{"compound": "Ge1 Mg2 O4", "space_group": "I4₁/amd, No. 141", "system": "Mo on the Ge site, 1 in 4", "method": "TASK", "cell spin magnetic moment [Bohr magnetons]": 2.007, "largest atomic spin magnetic moment [Bohr magnetons]": 1.713}
{"compound": "Cs1 Rb1 S4 Sb2", "space_group": "C2, No. 5", "system": "neutral Sb-site vacancy (2-fold site), 32-atom cell", "method": "TASK", "cell spin magnetic moment [Bohr magnetons]": 1, "largest atomic spin magnetic moment [Bohr magnetons]": 0.098}
{"compound": "Cs1 Fe1 O8 S2", "space_group": "P3̄, No. 147", "system": "N on the O site (2-fold site), 4.17% N", "method": "r2SCAN-L", "remark": "not the ground state", "cell spin magnetic moment [Bohr magnetons]": 14, "largest atomic spin magnetic moment [Bohr magnetons]": 4.050}
{"compound": "Co1 Ir2 Ru3", "space_group": "P3̄m1, No. 164", "system": "Pt on the Ir site, 5.56% Pt", "method": "PBEsol", "remark": "doubtful", "cell spin magnetic moment [Bohr magnetons]": 11}
{"compound": "Au3 C6 K1 N6 Ni1", "space_group": "P312, No. 149", "system": "Ge on the C site, 1 in 12", "method": "r²SCAN", "cell spin magnetic moment [Bohr magnetons]": 4, "largest atomic spin magnetic moment [Bohr magnetons]": 1.697}
{"compound": "AlB2P2As", "space_group": "P21", "system": "neutral P vacancy (next to 4 B), 48-atom cell", "method": "LDA", "cell spin magnetic moment [Bohr magnetons]": 0.980, "largest atomic spin magnetic moment [Bohr magnetons]": 0.100}
{"compound": "delafossite CuInO₂", "system": "Ag on the In site, 1 in 7", "method": "SCAN", "cell spin magnetic moment [Bohr magnetons]": 2, "largest atomic spin magnetic moment [Bohr magnetons]": 0.490}
{"compound": "zinc-blende InSb", "space_group": "F-43m", "system": "Ti substituting for In, 1 in 16", "method": "r²SCAN", "cell spin magnetic moment [Bohr magnetons]": 1, "largest atomic spin magnetic moment [Bohr magnetons]": 0.957}
{"compound": "Co2 O4 Rb5", "space_group": "P1̄, No. 2", "system": "Fe on the Co site (3-fold site), 1 in 8", "method": "r²SCAN", "cell spin magnetic moment [Bohr magnetons]": 21, "largest atomic spin magnetic moment [Bohr magnetons]": 3.169}
{"compound": "Mg1 O1", "system": "Pt on the Mg site, 1 in 27", "method": "r²SCAN", "cell spin magnetic moment [Bohr magnetons]": 2, "largest atomic spin magnetic moment [Bohr magnetons]": 1.282}
{"compound": "Te1 Zn1", "space_group": "P6₄22, No. 181", "system": "Ga on the Zn site, 1 in 12", "method": "r²SCAN", "remark": "doubtful", "cell spin magnetic moment [Bohr magnetons]": 0.333, "largest atomic spin magnetic moment [Bohr magnetons]": 0.066}
{"compound": "Cu1 F11 Na1 Zr2", "space_group": "P1̄, No. 2", "system": "neutral Zr self-interstitial, 30-atom cell", "method": "LDA+U", "cell spin magnetic moment [Bohr magnetons]": 0.000, "largest atomic spin magnetic moment [Bohr magnetons]": 0.000}
{"compound": "SrHfO3", "space_group": "Pnma", "system": "Mn substituting for Hf, 1 in 8", "method": "r²SCAN", "cell spin magnetic moment [Bohr magnetons]": 3, "largest atomic spin magnetic moment [Bohr magnetons]": 2.671}
{"compound": "Sr2FeNbO6", "space_group": "P21/c", "system": "neutral O vacancy (site 3 of 3), 40-atom cell", "method": "r²SCAN", "remark": "not the ground state", "cell spin magnetic moment [Bohr magnetons]": 18, "largest atomic spin magnetic moment [Bohr magnetons]": 3.960}
{"compound": "CoHfF6", "space_group": "Fm-3m", "system": "Fe substituting for Co, 1 in 4", "method": "r2SCAN+rVV10", "cell spin magnetic moment [Bohr magnetons]": 13, "largest atomic spin magnetic moment [Bohr magnetons]": 3.849}
{"compound": "Ge2S3Se", "space_group": "Cm", "system": "P substituting for S (site 2 of 3), 16.7% P", "method": "LDA", "cell spin magnetic moment [Bohr magnetons]": 1, "largest atomic spin magnetic moment [Bohr magnetons]": 0.673}
{"compound": "tetragonal Cu₂CdGeSe₄", "system": "Hf on the Cd site, 1 in 4", "method": "PBEsol", "remark": "doubtful: the moment doesn't fit the electron count, so bands are partly filled on this k-mesh", "cell spin magnetic moment [Bohr magnetons]": 0.501, "largest atomic spin magnetic moment [Bohr magnetons]": 0.088}
{"compound": "TaSe2H", "space_group": "R3m", "system": "neutral H vacancy, 28-atom cell", "method": "r2SCAN+D3(BJ)", "cell spin magnetic moment [Bohr magnetons]": 0.996, "largest atomic spin magnetic moment [Bohr magnetons]": 0.196}
{"compound": "glaserite-type Rb₃LuP₂O₈", "system": "neutral Rb-site vacancy (7-fold site), 42-atom cell", "method": "r²SCAN", "cell spin magnetic moment [Bohr magnetons]": 1, "largest atomic spin magnetic moment [Bohr magnetons]": 0.100}
{"compound": "ZnWO4", "space_group": "P2/c", "system": "Lu substituting for W, 1 in 4", "method": "r2SCAN+D3(BJ)", "cell spin magnetic moment [Bohr magnetons]": 3, "largest atomic spin magnetic moment [Bohr magnetons]": 0.756}
{"compound": "monoclinic LaNbO₄", "system": "Zn on the Nb site, 1 in 4", "method": "PBEsol+SOC", "cell spin magnetic moment [Bohr magnetons]": 2.981, "largest atomic spin magnetic moment [Bohr magnetons]": 0.667, "largest magnitude of the atomic orbital moment μL [Bohr magnetons]": 0.013}
{"compound": "Ba3SrNb2O9", "space_group": "P-3m1", "system": "Zr substituting for Nb, 1 in 4", "method": "LDA", "cell spin magnetic moment [Bohr magnetons]": 0.981, "largest atomic spin magnetic moment [Bohr magnetons]": 0.276}
{"compound": "In6 S1 Se5", "space_group": "P3m1, No. 156", "system": "Cd on the In site (site 2 of 6), 1 in 18", "method": "r2SCAN+D3(BJ)", "remark": "doubtful", "cell spin magnetic moment [Bohr magnetons]": 0.248, "largest atomic spin magnetic moment [Bohr magnetons]": 0.025}
{"compound": "Cd1 P2", "space_group": "Pna2₁, No. 33", "system": "Ni on the P site (site 2 of 2), 1 in 16", "method": "r2SCAN+rVV10", "remark": "doubtful", "cell spin magnetic moment [Bohr magnetons]": 0.333, "largest atomic spin magnetic moment [Bohr magnetons]": 0.135}
{"compound": "Mg2BeCd3Te6", "space_group": "P3m1", "system": "Sb substituting for Te (site 3 of 6), 4.17% Sb", "method": "LDA", "remark": "doubtful: the moment doesn't fit the electron count, so bands are partly filled on this k-mesh", "cell spin magnetic moment [Bohr magnetons]": 0.555, "largest atomic spin magnetic moment [Bohr magnetons]": 0.125}
{"compound": "Ca1 Cr2 O8 Sr1", "space_group": "I4̄m2, No. 119", "system": "neutral O-site vacancy (site 2 of 2), 36-atom cell", "method": "PBEsol", "cell spin magnetic moment [Bohr magnetons]": 1.932, "largest atomic spin magnetic moment [Bohr magnetons]": 1.193}
{"compound": "Al6 Co1 Ni2 Pt3", "space_group": "C2/m, No. 12", "method": "HSE06", "cell spin magnetic moment [Bohr magnetons]": 3.54, "largest atomic spin magnetic moment [Bohr magnetons]": 1.731}
{"compound": "InAl3B2As6", "space_group": "P1", "system": "Si substituting for B (site 1 of 2), 1 in 4", "method": "HSE06", "remark": "doubtful", "cell spin magnetic moment [Bohr magnetons]": 0.000, "largest atomic spin magnetic moment [Bohr magnetons]": 0.000}
{"compound": "Sb4 Te3", "space_group": "R3̄m, No. 166", "system": "Mn on the Sb site (6-fold site), 1 in 28", "method": "r2SCAN+rVV10", "remark": "doubtful: the moment doesn't fit the electron count, so bands are partly filled on this k-mesh", "cell spin magnetic moment [Bohr magnetons]": 4.612, "largest atomic spin magnetic moment [Bohr magnetons]": 4.488}
{"compound": "TlTaF6", "space_group": "R-3", "system": "Zn substituting for Tl, 1 in 4", "method": "PBEsol", "cell spin magnetic moment [Bohr magnetons]": 1, "largest atomic spin magnetic moment [Bohr magnetons]": 0.454}
{"compound": "Sn3PtS7Te", "space_group": "R3m", "system": "Cr substituting for Pt, 1 in 4", "method": "r2SCAN+rVV10", "remark": "doubtful: the moment doesn't fit the electron count, so bands are partly filled on this k-mesh", "cell spin magnetic moment [Bohr magnetons]": 2.256, "largest atomic spin magnetic moment [Bohr magnetons]": 2.852}
{"compound": "Al4 O7 Sr1", "space_group": "C2/c, No. 15", "system": "Mn on the Al site (site 1 of 2), 1 in 8", "method": "PBEsol", "cell spin magnetic moment [Bohr magnetons]": 4, "largest atomic spin magnetic moment [Bohr magnetons]": 3.181}